Within GW (G0W0@PBE), In3Al2BN6 (P31m, #157) is found to have a computed band gap of 1.43 eV.
Within BLYP, Ta2WMoN4(0 1 0) surface (Cm, #8) (slab thickness = 6.1 Å) (remark: doubtful: it includes the strain energy of another functional's geometry) is found to have a surface energy of 0.77 J/m².
Within GGA-PBE, CaSb2(0 1 0) surface (P21/m, #11) (slab thickness = 4.3 Å) is found to have a surface energy of 0.48 J/m².
NaLi3F4 (Pm-3m) was studied in GGA-PBE, where its mean electronic relative permittivity equals 1.986, its long-wavelength refractive index (mean over directions) equals 1.409 and its birefringence (extraordinary less ordinary index) equals 0.000.
An isolated sheet of SnSSe was studied in GGA-PBE (remark: doubtful), where its electron affinity equals 5.12 eV.
Within WC, CoIr2(0001) surface (P-3m1, #164) (slab thickness = 12.7 Å) (remark: doubtful) is found to have a net moment of 0.60 μB per atom.
Within r2SCAN+rVV10, the (100) surface of Ni2Al5 (C2/m) (8.9 Å film) is found to have a density of states within about 0.2 eV of the Fermi level of 0.334 states/eV per atom.
The (001) surface of FeCo2 (Cmcm) (4.1 Å film) was studied in GGA-PBEsol, where its work function equals 5.08 eV.
Sc_{Mo} in TiMoTe4 (P-6m2, #187) (substituted fraction x = 1/4) was studied in GGA-PBEsol, where its density of states within about 0.4 eV of the Fermi level equals 0.719 states/eV per atom.
Hf_{Ti} in fcc Ti (substituted fraction x = 1/27) was studied in DFT-LDA, where its density of states within about 0.4 eV of the Fermi level equals 1.720 states/eV per atom.
A neutral B vacancy in WMoB (P3m1) (27-atom cell, from the pure elements) was studied in PET-OMAD-S (machine-learned potential), where its defect formation energy equals 2.00 eV.
A sheet of NaOH was studied in r²SCAN, where its electron affinity equals 1.10 eV.
Within GGA-PBEsol, a neutral Pt-on-Al antisite (10-fold site) in PtCuAl4 (R-3m) (24-atom cell, from the pure elements) (remark: doubtful: a label or description may not fit the structure that was computed) is found to have a defect formation energy of -0.10 eV.
Within GGA-PBE, MgAg2 (C2/m, #12) is found to have a density of states within about 0.2 eV of the Fermi level of 0.268 states/eV per atom.
Zr2Hf4C5N (C2, #5) was studied in GGA-PBE, where its density equals 10.65 g/cm³, its mean distance to the nearest neighbour equals 2.318 Å, its lattice constant a equals 5.701 Å, its lattice constant b equals 9.873 Å, its lattice constant c equals 5.701 Å and its β of the conventional cell equals 109.5 °.
Within GGA-PBEsol, the (11-20) surface of Fe2AsI (P-6m2) (5.6 Å film) is found to have a net moment of 1.35 μB per atom.